| compound | space group | system | method | remark | result |
|---|---|---|---|---|---|
| Ba4Ga3Ge | Pmm2, orthorhombic | point defect Ge_Ga⁰ (site 2 of 3), calculated in a cell of 32 atoms | PBEsol | - | density of states within about 0.4 eV of the Fermi level 0.869 states/eV per atom |
| Zr2Ti3NbN6 | Pm, monoclinic | point defect Zr_Ti⁰ (site 2 of 3), supercell size: 24 atoms, reference: pure elements | r²SCAN | - | defect formation energy 0.1 eV |
| LaPd4Zn7Ga | Cm, monoclinic | small pair separation | r²SCAN | doubtful: the cell's symmetry or starting geometry may have kept it from a lower structure | interaction energy of the pair (negative for attraction) -0.051 eV |
| Pb2GeBr6 | P-31m, trigonal | - | r2SCAN+rVV10 | - | elastic constant C33 19.99 GPa; elastic constant C44 5.69 GPa; Poisson's ratio (Hill average) 0.308 |
| HfV6P4 | P-6m2 | neutral P vacancy (6-fold site), 33-atom cell | HSE12s | - | density of states within about 0.4 eV of the Fermi level 0.549 states/eV per atom |
| CaLaPTe(11-20) surface | R3m, rhombohedral | film thickness 19.5 Å | PBEsol | - | electron affinity 3.3 eV |
| MgC2 | - | film with its surfaces parallel to the (110) planes, thickness: approx. 14 Å | PBEsol | - | lattice constant a 4.909 Å; lattice constant b 5.546 Å; mean distance to the nearest neighbour 1.552 Å; height between the outermost atoms 12.36 Å |
| MgCdZn3Te5 | R3m | - | PET-OMat-S+D3(BJ) (machine-learned potential) | - | energy of formation -0.4 eV/atom |
| Ba2Ag | P31m, trigonal | point defect V_Ba⁰ (11-fold site), Ba-rich limit, 27-atom supercell | PBEsol | - | defect formation energy 0.6 eV |
| HfPdSi | P-62m, hexagonal | - | PET-OMat-S (machine-learned potential) | without LO-TO splitting | top optical phonon 340 cm-1 |
| Y3Ir2In4 | P-6, hexagonal | point defect H_i⁰, supercell size: 27 atoms, reference: pure elements | r²SCAN | - | defect formation energy -0.4 eV |
| SrSeO4 | Cmcm, orthorhombic | - | HSEsol | - | calculated smallest direct gap 6.324 eV |
| Sc2CrO6 | I-42m, tetragonal | - | TASK | - | median energy of the optical transitions 6.337 eV |
| Sc3GaAl2N6 | Cm | O substituting for N (next to 3 Al and 1 Sc), 16.7% O | r²SCAN | - | calculated widest gap near the Fermi level 2.192 eV; calculated gap between filled and empty levels 0.000 eV |
| MnAu2Ag6 | C2/m, monoclinic | - | PBEsol | - | energy of formation 0.0 eV/atom |
| La3BiSe2 | P-3m1, trigonal | point defect S_Se, substitution level 1/8 | r2SCAN+D4 | - | substitution energy -0.4 eV |
| Pt5GaAs | P4/mmm, tetragonal | point defect H_i⁰, calculated in a cell of 28 atoms | r²SCAN | - | density of states within about 0.4 eV of the Fermi level 0.288 states/eV per atom |
| K2HgSeTe(010) surface | P21/m, monoclinic | film thickness 9.1 Å | HSE06 | - | ionization energy 5.2 eV |
| PtNi5GeSi5 | Pm, monoclinic | point defect Pt_Ni⁰ (next to 1 Ge and 5 Si), supercell size: 24 atoms, reference: pure elements | HSE06 | doubtful: it includes the strain energy of another functional's geometry | defect formation energy -0.4 eV |
| Rb2NaRhCl6 | P-3m1 | (10-10) surface, 12.0 Å film | HSE06 | - | mean distance to the nearest neighbour 2.587 Å; distance between the film's outermost nuclei 10.06 Å; shortest distance between two atoms 2.351 Å |
| CdHgZnSe3 | P1, triclinic | point defect Cd_Hg⁰ (site 1 of 2), supercell size: 24 atoms, reference: pure elements | SevenNet-0 (machine-learned potential) | - | defect formation energy -0.9 eV |
| WMoSSe3 | P-6m2, hexagonal | point defect Se_W⁰ (next to 6 S), supercell size: 36 atoms, reference: pure elements | HSE06+D3(BJ) | doubtful: it includes the strain energy of another functional's geometry | defect formation energy 5.5 eV |
| NbCoNiAl(110) surface | F-43m, cubic | film thickness 8.3 Å | HSE06 | - | density of states within about 0.2 eV of the Fermi level 0.221 states/eV per atom; spin polarisation near the Fermi level 81.23 %; largest spin moment on one atom 1.753 μB |
| ScAu3 | Pmmn | (001) surface, 14.9 Å film | TM | - | work function 4.4 eV |